Mo3TaW5 in Imm2 by r2SCAN => density 15.93 g cm⁻³, average nearest-neighbor distance 2.731 Å, lattice parameter a 3.180 Å, lattice parameter b 9.537 Å, lattice constant c 9.538 Å, Mo–neighbour distance averaged over the 8 closest atoms 2.749 Å